Calculations on Cs2RuO4 (cesium ruthenate(VI)) (Pnma, No. 62) with r2SCAN+rVV10 yield a magnetic moment of 0.00 μB/atom.

With r2SCAN, we obtain for Sn5O10P2 (P-1, No. 2) a magnetic moment of 0.00 μB/atom.

Calculations on GaTm4S3 (I4/mmm, No. 139) with r2SCAN+rVV10 (remark: 4f moments left out) yield a magnetic moment of 0.00 μB/atom.

With r2SCAN, we obtain for Zn2Mg6Ca (P-31m, No. 162) a magnetic moment of 0.00 μB/atom.

Calculations on SnGa6Te10 (C2, No. 5) with r2SCAN+rVV10 yield a magnetic moment of 0.00 μB/atom.

With r2SCAN, we obtain for AgIr4B3 (Pmmm, No. 47) a magnetic moment of 0.00 μB/atom.

With r2SCAN, we obtain for Ti6B (P-31m) a magnetic moment of 0.00 μB/atom.

Calculations on MgZn7In8Al8O32 (Fmm2) with r2SCANh yield a magnetic moment of 0.00 μB/atom.

With HSE06+D3, we obtain for chalcopyrite SnMgAs2 a magnetic moment of 0.00 μB/atom.

Calculations on CePdCuSi2 (I-4m2) with r2SCAN yield a magnetic moment of 0.00 μB/atom.

With r2SCAN, we obtain for Co5O8 (C2/m, No. 12) (remark: the magnetic order is undecided) a magnetic moment of 0.00 μB/atom.

Calculations on Co2Fe8Ge (C2/m, No. 12) with r2SCAN yield a magnetic moment of 2.21 μB/atom.

Calculations on TlGeF3 (P1) with r2SCAN+rVV10 yield a magnetic moment of 0.00 μB/atom.

With r2SCAN+rVV10, we obtain for chalcopyrite LiInS2 (I-42d) a magnetic moment of 0.00 μB/atom.

Calculations on Ag2Au2In (C2/c) with r2SCAN yield a magnetic moment of 0.00 μB/atom.

Calculations on GaRuMg2 (Fm-3m, No. 225) with r2SCAN yield a magnetic moment of 0.00 μB/atom.